DFT results

Q: What does DFT-PBEsol give for Ni3Pd13Te2 (space group No. 12)?
A: The volume is 14.7 Å³/atom.

Q: What does r²SCAN+rVV10 give for CoGeMo2Se6 (space group No. 164)?
A: The density is 6.60 g/cm³, the energy above competing phases is 184 meV/atom, the cohesive energy is 4.13 eV/atom and the states at Fermi level is 0.31 per eV per atom.

Q: What does DFT-r2SCAN give for V2GaSn (space group No. 65)?
A: The volume is 19.3 Å³/atom.

Q: What does the learned potential PET-MAD, at its own relaxed structure and not DFT's give for Ca2C3 (space group No. 12)?
A: The volume in a learned potential, at its own relaxed structure is 14.60 Å³ per atom, the formation energy in a learned potential, at its own relaxed structures is -0.277 eV per atom and the energy above rivals in a learned potential, at its own relaxed structures is -136 meV per atom.